DFT results

formula  space group  case  functional  remark  La 3d E_B(defective) − E_B(pristine) in the initial-state picture for an atom 2.0 Å from the defect centre [eV]  La 3d E_B(defective) − E_B(pristine) in the initial-state picture for an atom 2.3 Å from the defect centre [eV]  La 3d E_B(defective) − E_B(pristine) in the initial-state picture for an atom 2.9 Å from the defect centre [eV]  La 3d E_B(defective) − E_B(pristine) in the initial-state picture for an atom 3.5 Å from the defect centre [eV]  La 3d E_B(defective) − E_B(pristine) in the initial-state picture for an atom 3.6 Å from the defect centre [eV]  La 3d E_B(defective) − E_B(pristine) in the initial-state picture for an atom 3.9 Å from the defect centre [eV]
hexagonal La2O3  P-3m1  Si on La's site next to a vacancy of O, charge +3, on the O site with 6 La at 2.73 Å and the O site with 4 La at 2.37 to 2.45 Å  r2SCAN  such values missed their lab check, which had only other elements  0.29  0.41  0.19  0.34  0.62  0.55